First-principles data

Within r²SCAN+rVV10, one H2O molecule on free-standing graphene with a divacancy whose 4 rim atoms are replaced by O (at the penetration transition state) is found to have a longest O-H bond length in the molecule of 0.958 Å, a guest-induced pore widening (mean lateral shift of the nearest atoms away from the guest) of 0.20 Å, a largest shift in position of a sheet atom of 1.02 Å, an energy penalty for distortion of the host sheet of 2.33 eV and a net magnetic moment of 0.00 μ_B.